Sc$_{3}$B$_{5}$Sb (Cmcm, no. 63)
functional: r²SCAN
magnetization M: 0.00 Bohr magnetons per atom

SnNb6S14 (R3)
functional: r2SCAN+rVV10
magnetization M: 0.00 Bohr magnetons per atom

CsTbBr4 (P-1)
functional: r2SCAN+rVV10
remark: 4f moments left out
magnetization M: 0.00 Bohr magnetons per atom

K(H2S)(SeH) (Cm)
functional: HSE06
magnetization M: 0.00 Bohr magnetons per atom